crystal; space group; system; method; remark; result
nitrided SiO2 on the (0001) and (000-1) faces of 4H-SiC; -; "Si atom (bonded to 4 O at 1.57 to 1.79 Å; 2.8 Å from the defect's centre; 5.0 Å into the amorphous SiO2 from the interface at the C face (000-1) of 4H-SiC) at an O vacancy (charge +2; 2.3 Å into the amorphous SiO2 from the interface at the C face (000-1) of 4H-SiC) in a stack"; PBEsol ΔSCF on HSE06 geometries; "atoms' shifts narrowly missed their lab check; one small model of the interface; the frozen core made Si's shifts 12% too large in test molecules; includes this model's interface dipole; not converged with the cell's size"; "Si 2p binding energy minus its average over interior sites of the 4H-SiC without the defect 4.30 eV; initial-state (IS) core-level shift ΔE_IS of Si 2p, with the mean binding energy inside defect-free 4H-SiC taken as zero 2.76 eV"
single Hf atom on suspended single-layer GaS with one V_S in the top face; -; -; RPBE on r2SCAN+rVV10 geometries; "the same calculation in r2SCAN+rVV10 missed its lab check; a lower state that displaces an atom of the sheet isn't counted"; "binding strength at the deepest site, measured from the isolated atom (positive if bound) 4.38 eV; relative energy of the deepest site (zero: adatom on pristine sheet) -3.77 eV"
beta-Ga2O3; C2/m; vacancy of O next to a vacancy of O, charge +1, spin 1/2, on the O site with 3 Ga at a mean 1.91 Å and the O site with 3 Ga at a mean 1.87 Å, about C1 symmetry, nucleus: O with 3 Ga at 1.85 to 1.95 Å, 1.9 Å from the atom with the most spin; r2SCAN on HSE06 geometries; "this charge is never the stable one; in a test radical the isotropic part was over 25% off the all-electron value"; "Fermi contact hyperfine coupling a_iso of ¹⁷O -24.6 MHz; anisotropic ¹⁷O hyperfine coupling constant b (A∥ = a + 2b) -6.54 MHz"
Sr-doped t-HfO2 (P42/nmc) with 3.12% cation substitution, 1.56% charge-compensating and 3.12% uncompensated O vacancies per O site; -; cell and ions relaxed to zero stress, single Hf31SrO61 SQS cell; PBEsol; "the same calculation in r2SCAN+rVV10 missed its lab check; the tetragonal cell is distorted, and is tetragonal only on average"; "mean static k value at fixed strain 29.2; smallest principal value of ε_r^S (static) 22.7; intermediate principal value of the clamped static dielectric tensor 30.8; greatest principal value of the static relative permittivity tensor at zero strain change 34.1"
4H-silicon carbide; -; Cl_C-H_i complex, at the h site of C, total magnetic moment 1 μ_B for q = +1 and 0 μ_B for q = 0, metastable configuration for q = +1; HISS; this method missed its lab check; "trap level E_t − E_v (0/+1) 2.96 eV; trap depth E_c − E_t (0/+1) 0.72 eV"
amorphous In-Ga-Zn oxide (In:Ga:Zn = 3:1:1); -; "O atom (bonded to 2 In and 1 Ga; 3.82 Å from the defect) at interstitial H (charge -1; as a hydroxyl; nearest metals Zn at 2.3 Å, In at 2.5 Å, Zn at 2.5 Å, In at 2.7 Å and In at 3.0 Å)"; HSE06 on r2SCAN geometries; "such values missed their lab check; a learned potential made the glass; metals trap two of the electrons, and in HSE06 such forms are almost never as stable as charge +1"; NQCC C_Q for ¹⁷O 5.79 MHz
SiH3 on Cl-precovered Ir(111) (7.8 Cl/nm²); -; lateral cell area: 1.03 nm²; rev-vdW-DF2; "this method missed its lab check on clean surfaces; a bond is so stretched that an adsorbate may be little more than its pieces; the layer rearranges into a higher form than its reference, and a lower one may exist; an adsorbed state may be short-lived; the search may have missed a lower arrangement of the layer"; formation energy with SiH4(g) and H2(g) as reference states -1.38 eV
the reaction (Cp)* → cyclo[CCHCHCHCH]* + H* on Mo/N-terminated β-Mo2N(001); -; -; optB88-vdW//rev-vdW-DF2; the same calculation in rev-vdW-DF2 missed its lab check; activation energy from the adsorbed reactant 0.63 eV
a single Sb adatom on W(100); -; -; transition-state theory on RPBE with r2SCAN+rVV10's prefactor; the same calculation in r2SCAN+rVV10 missed its lab check on barriers; "k_hop per path along the easiest direction (T = 25 °C) 1e-05 s⁻¹; k_hop per path along the easiest direction (T = 100 °C) 0.034 s⁻¹; k_hop per path along the easiest direction (T = 250 °C) 370 s⁻¹; k_hop per path along the easiest direction (T = 400 °C) 63000 s⁻¹"
ruthenium aluminide (RuAl); No. 221; bound I–vacancy pair, with the vacancy on the Al site,, I coordinated by 8 Ru and 6 Al; r2SCAN; -; "lowest of the three local vibrational mode energies of I (host atoms fixed) 24 meV; I vibrational energy ħω (middle of three modes, frozen host lattice) 24 meV; highest of the three localised-mode energies of iodine (frozen host) 24 meV"
V_P-H complex near the interface of Al2O3 on In-terminated InP(001); -; 2.0 Å inside InP from interface 1, the cation-terminated top InP (001) surface capped by Al2O3; r2SCAN; "one site in one model; shallow levels aren't counted; the passivant doesn't stay bonded at the defect; includes a wider rearrangement of the stack; its depth differs with its charge"; "stable charge state q at E_F = E_V (InP) 2 e; stable defect charge state at E_F = E_C of InP 0.00 e"
hydroxylated monoclinic ZrO2(001), with 7.5 bridging OH per nm²; -; reaction O-H* + InMe3 → O-InMe2* + CH4 (first ligand exchange), lateral cell size 1.07 nm²; r2SCAN+rVV10; charges from the smooth valence density; "AIM charge of the reacting O atom in the transition structure -1.27 e; AIM charge of the reacting H atom in the transition structure 0.45 e; AIM charge of the reacting In atom in the transition structure 1.37 e; AIM charge of the reacting C atom in the transition structure -0.33 e"
bare, unpassivated (001) surface of the C54 polymorph of TiSi2; -; "surface Ti atom (bonded to H and 7 Si, and to C and Al of the adsorbate; 0.1 Å above the adsorbate-free surface's top heavy atom) beside reacted AlMeCl2 (inserted into a surface bond), coverage 0.64 × 10¹⁴ cm⁻²"; PBEsol ΔSCF on r2SCAN+rVV10 geometries; "its lab check passed, but had no case like this; the thin slab distorts; the surface is metastable, as it has a lower form; other products may be lower"; XPS chemical shift of Ti 2p3/2 from the substrate component 0.50 eV
bare Si(100) p(2×2) surface with tilted dimers; -; "surface Si atom (bonded to 3 Si, and to Ti of the adsorbate; 0.4 Å below the adsorbate-free surface's top heavy atom) beside intact adsorbed TiI4, coverage 0.85 × 10¹⁴ cm⁻²"; r2SCAN ΔSCF on r2SCAN+rVV10 geometries; "its lab check passed, but had no case like this; at best metastable, as a reacted form is lower"; initial-state term of ΔE_B(Si 2p3/2) relative to the substrate line -0.34 eV
monoclinic hafnium oxide; No. 14; Y_Hf-Zr_Hf complex, charge +1, spin 1, about C1 symmetry, nucleus: O with 2 Hf at 2.15 to 2.17 Å and 1 Y at 2.37 Å, with the most spin; PBEsol on HSE06 geometries; -; "Fermi contact hyperfine coupling a_iso of ¹⁷O -9.81 MHz; anisotropic ¹⁷O hyperfine coupling constant b (A∥ = a + 2b) -38.5 MHz; oxygen-17 quadrupole coupling constant (QCC) -8.57 MHz; Voronoi spin population of the atom 0.522 electrons"
vitreous HfAl2O5; -; reaction Hf-O + H2 → Hf-H + H-O of one molecule with one Hf-O bond, attack at the Hf of one HfO7 unit, on a typical 2.11 Å bond whose leaving O is linked to 2 Al and 1 Hf at 100° and 101° to it; PBE0-D3(BJ) on r2SCAN+rVV10 geometries; "not checked against measurements; a learned potential made the glass; other bonds change too; the search is unsure in glasses with a metal"; ΔE(free molecule + empty glass → pre-reaction complex) 0.87 eV